First-principles data

- amorphous-phase InGaZnO<sub>4</sub>, O atom (bonded to 2 In, 1 Ga and 1 Zn; 3.34 Å from the defect) at an O vacancy holding one H (charge +1; as H on metal; the missing O was bonded to 1 In, 1 Ga and 1 Zn; nearest metals Ga at 2.0 Å, In at 2.3 Å, Zn at 2.5 Å, Ga at 2.8 Å and Ga at 3.2 Å): HSE06 on r2SCAN geometries (remark: such values missed their lab check; a learned potential made the glass) C_Q (e²qQ/h) of ¹⁷O -2.13 MHz